substitutional carbon (C_O) with additional fluorine near the a-SiO2/a-InGaZnO4 heterointerface, 5.4 Å into the amorphous InGaZnO4 from interface 1 by DFT (r2SCAN) (remark: one site in one model; includes a wider rearrangement of the stack; a lower state of another sort isn't counted; an unsure charge correction; not checked against measurements) → fluorine binding energy with respect to interstitial F 5.1 Å into amorphous InGaZnO4 (positive = bound), Fermi level at the valence-band maximum of amorphous InGaZnO4 3.03 eV, EB, positive when bound, relative to interstitial F 5.1 Å deep in amorphous InGaZnO4, EF at the centre of the amorphous InGaZnO4 gap 3.03 eV